Computed values

Cd₆HgSe₇ (No. 160) was studied in PET-OMAD-S+D3(BJ) (machine-learned potential), where its formation energy per atom equals -0.43 eV atom⁻¹.
Al₂LaSi₂ (No. 123) was studied in PET-OMAD-S (machine-learned potential), where its formation energy per atom equals -0.40 eV atom⁻¹.
Within DFT-HSE06, Zr₆InBi (No. 200) (remark: doubtful: it includes the strain energy of another functional's geometry) is found to have a formation energy per atom of -0.26 eV atom⁻¹.
Within HSE06+D3(BJ), C₁₂F₈N₄O₂ (No. 12) is found to have a formation energy per atom of -0.48 eV atom⁻¹.
Within DFT-r2SCAN, LaZn₃O₄ (No. 223) is found to have a formation energy per atom of -1.84 eV atom⁻¹.
Within DFT-PBEsol, MnFeCd (No. 62) is found to have a formation energy per atom of 0.43 eV atom⁻¹.
ordered In₀.₅Al₀.₅S (No. 62) was studied in r²SCAN+rVV10, where its formation energy per atom equals -0.93 eV atom⁻¹.
Cs2MgClI3 (Immm) was studied in DFT-PBEsol, where its formation energy per atom equals -1.65 eV atom⁻¹.
Within DFT-PBEsol, Sc2CrIr9 (P4/mmm) is found to have a formation energy per atom of -0.48 eV atom⁻¹.
Within optB88-vdW, TaTi₂ (No. 227) is found to have a formation energy per atom of 0.20 eV atom⁻¹.
Within DFT (LDA), BaHfAs2 (P63/mmc) is found to have a formation energy per atom of -1.12 eV atom⁻¹.
Within RPA@r²SCAN, Z-phase TaCrN (No. 129) is found to have a formation energy per atom of -0.84 eV atom⁻¹.
Within DFT-HSE06, ordered MgSb₀.₅P₁.₅ (No. 36) is found to have a formation energy per atom of -0.30 eV atom⁻¹.
Within DFT-PBE, La2Fe17B3 (R-3m) is found to have a formation energy per atom of -0.01 eV atom⁻¹.
In5AlAs4Sb2 (P3m1) was studied in DFT-HSE06, where its formation energy per atom equals -0.31 eV atom⁻¹.
Within DFT-PBEsol, C₄H₇BrAtNS₂ (No. 9) (remark: doubtful: the cell isn't fully relaxed) is found to have a formation energy per atom of -0.17 eV atom⁻¹.
ordered Mg₃Si₀.₅Ge₁.₅ (No. 8) was studied in DFT-r2SCAN, where its formation energy per atom equals -0.13 eV atom⁻¹.
Within DFT-PBEsol, TaW₂Ga (No. 40) is found to have a formation energy per atom of -0.05 eV atom⁻¹.
SnAg₂SbBi₂ (No. 8) was studied in AM05 (remark: doubtful: it includes the strain energy of another functional's geometry), where its formation energy per atom equals 0.05 eV atom⁻¹.
ordered Bi₂Se₀.₅S₀.₅ (No. 164) was studied in rVV10, where its formation energy per atom equals -0.19 eV atom⁻¹.
Within DFT-HSE06, BaRh₂B₂ (No. 139) (remark: doubtful: it includes the strain energy of another functional's geometry) is found to have a formation energy per atom of -0.64 eV atom⁻¹.
Within PET-OMat-S (machine-learned potential), CrNi₅ (No. 65) is found to have a formation energy per atom of -0.01 eV atom⁻¹.
Within DFT-PBEsol, Ag₄Bi₃SbO₄S₄ (No. 107) is found to have a formation energy per atom of -0.68 eV atom⁻¹.
WTiSn₂S₈ (No. 12) was studied in DFT-HSE06 (remark: doubtful: it includes the strain energy of another functional's geometry), where its formation energy per atom equals -0.60 eV atom⁻¹.